We ran PBEsol on a neutral Sb-on-Al antisite in In3AlN3Sb (space group Pmm2) (32-atom cell) and found that its mean outward shift of the defect site's first shell of neighbours is 0.483 Å and its largest shift of a host atom is 0.495 Å.